Q: What does r2SCAN meta-GGA give for YZrRe3Ir (P6_3mc)?
A: The magnetic moment per atom is 0.00 μB/atom.

Q: What does r2SCAN meta-GGA give for Ba3CrO5 (P4/mmm)?
A: The formation energy is -2.71 eV/atom.

Task: estimate the r²SCAN+rVV10 result for Ru2TeS3 (P21).
Answer: magnetic moment per atom 0.00 μB/atom

Q: What does r2SCAN meta-GGA give for Zr2Mn3Si (P6_3/mmc)?
A: The average vacancy-set energy is 2.35 eV.

Q: What does r2SCAN meta-GGA give for the (0001) facet of Ti2MoReRh2C3 (P6_3mc) (slab: large)?
A: The E_ads of H2O (r2SCAN) is -0.60 eV, the E_ads of NH3 (r2SCAN) is -1.12 eV and the E_ads(H2O) − E_ads(NH3) (r2SCAN) is 0.52 eV.

Task: estimate the r²SCAN+rVV10 result for In3Al7Sb10 (C222).
Answer: volume per atom 30.7 Å3/atom

Q: What does r2SCAN meta-GGA give for the dilute limit of Cu doping in V6RhAl (Pm-3)?
A: The dissolution energy of copper is -0.12 eV, the copper solution energy E_sol at saturation is -0.12 eV, the change in crystal volume on incorporating a single copper impurity is -3.0 Å3 and the enthalpy of solution at saturation relative to that from the pure element is 0.00 eV.

Task: estimate the r2SCAN meta-GGA result for Tb2Ni2O7 (Fd-3m).
Answer: volume per atom 10.8 Å3/atom

Task: estimate the r²SCAN+rVV10 result for HgTlIn2P4 (I-42m).
Answer: density 6.15 g cm⁻³, atomisation energy per atom 2.83 eV/atom and Fermi-level density of states 0.369 per eV per atom

Q: What does r²SCAN+rVV10 give for Bi2Cd3OF10 (C2)?
A: The volume per atom is 13.3 Å3/atom.

Q: What does r2SCAN meta-GGA give for TaCu3Po3Se (R3m)?
A: The modulus of rigidity is 21 GPa and the Young's modulus is 52 GPa.

Task: estimate the HSE06 hybrid DFT result for Cs2Sr3Ti4O11F2 (Amm2).
Answer: computed band gap 3.38 eV

Q: What does r2SCAN meta-GGA give for the (11-21) facet of Sr3SnO (P6_3/mmc)?
A: The γ_surf is 0.79 J m⁻².

Q: What does r²SCAN+U+rVV10 give for the (01-3) facet of Cu4O4N (P-1) (remark: may be polar)?
A: The γ_surf is 0.83 J m⁻².

Q: What does r2SCAN meta-GGA give for the point defect V_Fe^{0} in Fe3Ni4Al8 (Pm-3m)?
A: The vacancy-induced change in total magnetic moment is -1.96 μ_B.

Task: estimate the r2SCAN meta-GGA result for Mg2Co12Ni8AlB6 (F-43m).
Answer: computed band gap 0.00 eV

Q: What does r2SCAN meta-GGA give for Sr11CaGdBi11Cu12S36 (Pm)?
A: The density is 5.48 g cm⁻³, the formation energy with respect to competing phases is 16 meV atom⁻¹ and the atomisation energy per atom is 3.96 eV/atom.

Q: What does revTPSS give for Pd3Au3Zn2Ga2Al2 (P-3m1)?
A: The density is 11.50 g cm⁻³ and the Fermi-level density of states is 0.25 per eV per atom.

Task: estimate the r2SCAN meta-GGA result for RuRhGe3 (P-4c2).
Answer: formation energy -0.28 eV/atom

Task: estimate the r²SCAN+rVV10 result for the (01-15) facet of Na4In2Te3 (R-3m).
Answer: γ_surf 0.28 J m⁻²

Task: estimate the r2SCAN meta-GGA result for the (20-21) surface of Zr2CdO (P63/mmc).
Answer: γ_surf 1.38 J m⁻²

Q: What does the study of adsorption in HSE06+D4 (starting from r²SCAN's structures) give for the (110) facet of Ag2TaNbO6 (C2/m) (slab: large)?
A: The adsorption energy E_ads of CO calculated using HSE06 with the D4 dispersion correction is -0.43 eV.

Task: estimate the r2SCAN meta-GGA result for CoTi3O7 (P-1).
Answer: modulus of rigidity 86 GPa and Young's modulus 226 GPa

Task: estimate the r2SCAN meta-GGA result for Na3Li(C2O4)2 (P1).
Answer: formation energy -1.66 eV/atom

Task: estimate the r2SCAN meta-GGA result for Sn3BN3 (P6_3/m).
Answer: density 5.65 g cm⁻³, formation energy with respect to competing phases 205 meV atom⁻¹ and atomisation energy per atom 4.53 eV/atom

Task: estimate the r2SCAN meta-GGA result for Li2Cu2Al (R-3m).
Answer: formation energy -0.14 eV/atom

Task: estimate the r2SCAN meta-GGA result for FeCoB (P4/mbm).
Answer: formation energy -0.21 eV/atom

Q: What does r2SCAN meta-GGA give for Ca3YO4 (P4/mmm)?
A: The magnetic moment per atom is 0.00 μB/atom.

Q: What does HSE06 hybrid DFT give for Re4Te3S5 (R3m)?
A: The computed smallest direct band-gap energy Eg,dir is 0.98 eV.

Q: What does r2SCAN meta-GGA give for Ac5Sb4F3 (P-1)?
A: The formation energy is -2.47 eV/atom.

Task: estimate the r2SCAN meta-GGA result for the (011) facet of LaVO4 (P2_1/c).
Answer: ionization energy 7.35 eV

Task: estimate the r²SCAN+rVV10 result for the (10-12) facet of K2Br (P6_3/mmc).
Answer: γ_surf 0.20 J m⁻²